Calculated properties

Formula  Symmetry  Theory  Cell volume per atom [Å^3/atom]
hexagonal YMg₆Ca₂  P6/mmm  PET-OMat-S (machine-learned potential)  28
triclinic SnGe₂SiTe₂S₆  P1  MACE-MPA-0+D3(BJ) (machine-learned potential)  26
Ga2Al3Sb4P  Cm  MACE-MPA-0 (machine-learned potential)  28
monoclinic Sr₂Sb₂O₂S₃  C2/m  MACE-MPA-0 (machine-learned potential)  23